Within the study of adsorption in BEEF-vdW (on RPBE's structures), a (100)-oriented surface of FeSi-type PtGa (slab: large) is found to have a BEEF-vdW error estimate for E_ads(O) of 0.62 eV, a σ(E_ads) of CO from the BEEF-vdW ensemble of 0.14 eV and a Bayesian error estimate (BEEF-vdW) for the difference in oxygen and CO adsorption energies of 0.71 eV. A (112)-oriented surface of tetragonal LaNiIrAs2 (space group P4/nmm, tetragonal) was studied in the study of adsorption in BEEF-vdW (on RPBE's structures), where its BEEF-vdW error estimate for E_ads(O) equals 0.26 eV, its σ(E_ads) of CO from the BEEF-vdW ensemble equals 0.14 eV and its Bayesian error estimate (BEEF-vdW) for the difference in oxygen and CO adsorption energies equals 0.36 eV. Within the study of adsorption in BEEF-vdW (on RPBE's structures), a (0001)-oriented surface of trigonal Pd2Cu (space group P-3m1, trigonal) (slab: large) is found to have a BEEF-vdW error estimate for E_ads(O) of 0.23 eV, a σ(E_ads) of OH from the BEEF-vdW ensemble of 0.19 eV and a Bayesian error estimate (BEEF-vdW) for the difference in oxygen and OH adsorption energies of 0.15 eV.